Computed values

Compound & Symmetry & System & Functional & Result \\
\hline
Ge3 Sn1 & #160 & neutral Sn monovacancy ($\mathrm{V_{Sn}}$) (site 2 of 2), 32-atom cell & OFR2 & DOS near E$_F$ (about ±0.4 eV) 0.230 states/eV per atom \\
Au1 La2 Rh3 & #166 & neutral Rh antisite on the La site ($\mathrm{Rh_{La}}$), 24-atom cell & DFT-r2SCAN & DOS near E$_F$ (about ±0.4 eV) 0.666 states/eV per atom \\
C4 Ta3 Zr1 & #166 & - & DFT-r2SCAN & DOS near E$_F$ (about ±0.4 eV) 0.282 states/eV per atom \\
La1 O3 Ti1 & #167 & Cl on the O site ($\mathrm{Cl_{O}}$), 1 in 18 & r2SCAN+D3(BJ) & DOS near E$_F$ (about ±0.4 eV) 0.527 states/eV per atom \\
BaYB12 & Fm-3m & - & DFT-HSE06 & DOS near E$_F$ (about ±0.4 eV) 0.063 states/eV per atom \\
Cu1 In1 Lu1 & #157 & Ca on the Lu site ($\mathrm{Ca_{Lu}}$), 1 in 9 & DFT-PBEsol & DOS near E$_F$ (about ±0.4 eV) 0.427 states/eV per atom \\
Hf5Ti5Ge6 & Amm2 & neutral Hf vacancy (next to 5 Ge, 5 Hf and 5 Ti), 32-atom cell & SG4 & DOS near E$_F$ (about ±0.4 eV) 0.637 states/eV per atom \\
Co2 Fe1 Si1 & #225 & Pt on the Fe site ($\mathrm{Pt_{Fe}}$), 25% Pt & DFT (LDA) & DOS near E$_F$ (about ±0.4 eV) 1.001 states/eV per atom; degree of spin polarisation around E$_F$ -54.91 %; total magnetization of the cell 16.71 μB; largest single-site spin moment (m$_{max}$) 2.585 μB \\